Computed values

1. AuRhS2 (R-3m), elements: metals: r2SCAN+rVV10 energy of the cheapest swap of two unlike atoms 4.08 eV
2. LaSi2 (P42/mmc, no. 131): DFT-r2SCAN (remark: another defect is cheaper) energy of the cheapest swap of two unlike atoms 5.02 eV
3. IrAl3 (P63/mmc), elements: metals: DFT-r2SCAN energy of the cheapest swap of two unlike atoms 1.75 eV
4. LuNi5 (P6/mmm), elements: metals: DFT-r2SCAN (remark: another defect is cheaper) energy of the cheapest swap of two unlike atoms 4.14 eV
5. La6Cu5Sb8 (I-4, no. 82), elements: metals: DFT-r2SCAN energy of the cheapest swap of two unlike atoms 2.42 eV
6. Pb4Ti2Ta2O13 (C2221), elements: metals: DFT-HSE06 energy of the cheapest swap of two unlike atoms 0.01 eV
7. Sr29La2O32 (C2/m, no. 12), elements: metals: DFT-r2SCAN energy of the cheapest swap of two unlike atoms 0.13 eV
8. Mn2AlB (P63/mmc, no. 194), elements: metals: DFT-r2SCAN energy of the cheapest swap of two unlike atoms 1.56 eV
9. Ag3Mg2AsO6 (P63/mcm, no. 193), elements: metals: DFT-r2SCAN energy of the cheapest swap of two unlike atoms 2.62 eV
10. CrB-type LaGa, elements: metals: DFT-r2SCAN (remark: another defect is cheaper) energy of the cheapest swap of two unlike atoms 3.41 eV
11. HgIr2Se4 (Fd-3m, no. 227), elements: metals: DFT-r2SCAN energy of the cheapest swap of two unlike atoms 2.96 eV
12. ErCo3Si2 (Imma, no. 74), elements: metals: DFT-r2SCAN energy of the cheapest swap of two unlike atoms 2.87 eV
13. wurtzite-stannite Ag2HgSnSe4, elements: metals: r2SCAN+rVV10 energy of the cheapest swap of two unlike atoms 0.12 eV
14. Ir3Sn7 (Im-3m, no. 229), elements: metals: DFT (LDA) energy of the cheapest swap of two unlike atoms 3.66 eV
15. Co8Al (I4/mmm, no. 139): DFT-r2SCAN energy of the cheapest swap of two unlike atoms 0.14 eV
16. NaScSnO4 (P21/c, no. 14), elements: metals: DFT-r2SCAN energy of the cheapest swap of two unlike atoms -0.08 eV